ordered GaAs₀.₂₅P₀.₇₅ (Amm2) | SevenNet-l3i5 (machine-learned potential) | wavenumber of the lowest-lying optical phonon at the Brillouin zone centre (negative if imaginary) 71.61 1/cm
strontium calcium zirconium oxide (SrCaZr₂O₆) (P4/mmm) | PBE | wavenumber of the lowest-lying optical phonon at the Brillouin zone centre (negative if imaginary) -149.4 1/cm
C15 LaNi₂, -1.5% (001) biaxial strain | PET-OMAD-S (machine-learned potential) | wavenumber of the lowest-lying optical phonon at the Brillouin zone centre (negative if imaginary) 94.61 1/cm
YYbAl2O6 (P-3m1) | SevenNet-0 (machine-learned potential) | wavenumber of the lowest-lying optical phonon at the Brillouin zone centre (negative if imaginary) 73.21 1/cm
aluminum nitride (AlN) | PBEsol | wavenumber of the lowest-lying optical phonon at the Brillouin zone centre (negative if imaginary) 235.0 1/cm | direction-averaged optical dielectric constant 4.573 [expt.: electronic permittivity 4.6]
niobium iridium silicide (Nb₃IrSi₄) (Pm) | PET-OMat-S (machine-learned potential) | wavenumber of the lowest-lying optical phonon at the Brillouin zone centre (negative if imaginary) 64.57 1/cm
ZnGeN₂ (R3m) | PBE+D3(BJ) | wavenumber of the lowest-lying optical phonon at the Brillouin zone centre (negative if imaginary) 118.6 1/cm
ZnIn₆SiN₈ (Pm) | MACE-MPA-0+D3(BJ) (machine-learned potential) | wavenumber of the lowest-lying optical phonon at the Brillouin zone centre (negative if imaginary) 61.08 1/cm
indium telluride (InTe), two-dimensional (2D) nanosheet, both in-plane lattice constants changed by -1% | PET-OMat-S (machine-learned potential) | wavenumber of the lowest-lying optical phonon at the Brillouin zone centre (negative if imaginary) 30.38 1/cm
AgAl3 (P4/mmm), -3% biaxial strain in the (001) plane, other dimensions held | PET-OMAD-S (machine-learned potential) | wavenumber of the lowest-lying optical phonon at the Brillouin zone centre (negative if imaginary) 92.32 1/cm
ordered CdS₀.₇₅Se₀.₂₅ (Pmm2), +1.6% (001) biaxial strain | MACE-MPA-0 (machine-learned potential) | wavenumber of the lowest-lying optical phonon at the Brillouin zone centre (negative if imaginary) 39.87 1/cm
ZnHgSeTe (Pmm2), +1% (100) biaxial strain | Stillinger-Weber (force field) | wavenumber of the lowest-lying optical phonon at the Brillouin zone centre (negative if imaginary) 79.50 1/cm
MoSeTe, two-dimensional (2D) nanosheet, both in-plane lattice constants changed by +4.8% | PBEsol | wavenumber of the lowest-lying optical phonon at the Brillouin zone centre (negative if imaginary) 133.5 1/cm
Al5P3As2 (R3m), +2% uniaxial strain along [0001] | PBE | wavenumber of the lowest-lying optical phonon at the Brillouin zone centre (negative if imaginary) 60.94 1/cm
NaCuSe (P4/nmm), +2% uniaxial strain along [110] | LDA | wavenumber of the lowest-lying optical phonon at the Brillouin zone centre (negative if imaginary) 42.41 1/cm
SiI₄ (P4̄3m) | r2SCAN+D3(BJ) | wavenumber of the lowest-lying optical phonon at the Brillouin zone centre (negative if imaginary) 40.31 1/cm
TaCuAl10 (R-3) | PET-OMat-S (machine-learned potential) | wavenumber of the lowest-lying optical phonon at the Brillouin zone centre (negative if imaginary) 60.23 1/cm
tantalum niobium tungsten selenide (TaNbW₂Se₈) (Pmm2) | GFN1-xTB (tight binding) | wavenumber of the lowest-lying optical phonon at the Brillouin zone centre (negative if imaginary) 10.79 1/cm
SnSi4C5 (R3m) | PET-MAD-S 1.6 (machine-learned potential) | wavenumber of the lowest-lying optical phonon at the Brillouin zone centre (negative if imaginary) 104.2 1/cm
ordered Cd₀.₅Hg₀.₅Te (P4̄m2), uniaxial [100] strain of -1% | Stillinger-Weber (force field) | wavenumber of the lowest-lying optical phonon at the Brillouin zone centre (negative if imaginary) 63.58 1/cm
molybdenum iron nickel boride (Mo₄FeNiB₄) (C2/m) | SevenNet-l3i5 (machine-learned potential) | wavenumber of the lowest-lying optical phonon at the Brillouin zone centre (negative if imaginary) 140.6 1/cm
ordered Ge₀.₂₅Si₀.₇₅O₂ (C2), pressurized to 16 GPa | r2SCAN | wavenumber of the lowest-lying optical phonon at the Brillouin zone centre (negative if imaginary) 82.34 1/cm
Ti2TaNbCo8 (P3m1) | PET-OMat-S (machine-learned potential) | wavenumber of the lowest-lying optical phonon at the Brillouin zone centre (negative if imaginary) 50.98 1/cm
CaC2-II (C2/c) | RPBE | wavenumber of the lowest-lying optical phonon at the Brillouin zone centre (negative if imaginary) 99.02 1/cm
lead mercury sulfide (PbHgS₂) (R3m) | PBE+D3(BJ) | wavenumber of the lowest-lying optical phonon at the Brillouin zone centre (negative if imaginary) 50.81 1/cm
In3BN4 (P3m1) | GFN1-xTB (tight binding) | wavenumber of the lowest-lying optical phonon at the Brillouin zone centre (negative if imaginary) -323.6 1/cm
Nb3GeO8 (P4/mmm) | PBE | wavenumber of the lowest-lying optical phonon at the Brillouin zone centre (negative if imaginary) -171.7 1/cm
In₂CS (P3m1) | LDA | wavenumber of the lowest-lying optical phonon at the Brillouin zone centre (negative if imaginary) 65.78 1/cm
Fe3Co3O8 (R-3m) | SevenNet-0 (machine-learned potential) | wavenumber of the lowest-lying optical phonon at the Brillouin zone centre (negative if imaginary) 121.8 1/cm
SiO2 (P6222) | rigid-ion Morse (force field) | wavenumber of the lowest-lying optical phonon at the Brillouin zone centre (negative if imaginary) -76.57 1/cm
fluorite-type CoSi₂, -0.5% (111) biaxial strain | LDA | wavenumber of the lowest-lying optical phonon at the Brillouin zone centre (negative if imaginary) 349.5 1/cm
SnF₂Br₂ (Cmmm), -2.4% (010) biaxial strain | r2SCAN+D3(BJ) | wavenumber of the lowest-lying optical phonon at the Brillouin zone centre (negative if imaginary) 46.72 1/cm